DFT results

Within r2SCAN on r2SCAN+rVV10 geometries, a free film of non-polar orthorhombic (Pbcn) Hf0.5Zr0.5O2 (Δμ(H2O) of -1.0 eV w.r.t. an isolated water molecule at 0 K, bulk and surface contributions only) (remark: the same calculation in r2SCAN+rVV10 missed its lab check; rough under about 2 nm) is found to have a thickness below which it is more stable than the monoclinic (P21/c) phase (at that phase's density) of 0.54 nm.